Calculated properties

r2SCAN run on defect chalcopyrite mercury gallium selenide, uniaxial strain ∥ [001]: +1% finished: mean transverse strain = -0.398 %
r2SCAN run on manganese cobalt aluminum germanide Mn2Co4AlGe (P4/mmm, no. 123), uniaxial strain ∥ [001]: +3% finished: mean transverse strain = -0.966 %
PBEsol run on Mn-Ir-Co-Al compound MnIrCoAl (P4/nmm, no. 129), uniaxial strain ∥ [001]: +1.6% finished: mean transverse strain = -0.581 %
HSE06 run on chalcopyrite copper gallium telluride, uniaxial strain ∥ [110]: -0.5% finished: mean transverse strain = 0.135 %
PBEsol run on Co-Ag compound Co7Ag (P-6m2, no. 187), uniaxial strain ∥ [11-20]: +1.2% finished: mean transverse strain = -0.363 %
r2SCAN run on SnMg4SiO8 (P3m1, no. 156), uniaxial strain ∥ [1-100]: -2% finished: mean transverse strain = 0.678 %
PBEsol run on CuNpPO (P4/nmm, no. 129), uniaxial strain ∥ [001]: +2.4% finished: mean transverse strain = -0.701 %
r2SCAN run on Ba6SiGeO2 (I-42m, no. 121), uniaxial strain ∥ [110]: +1.5% finished: mean transverse strain = -0.340 %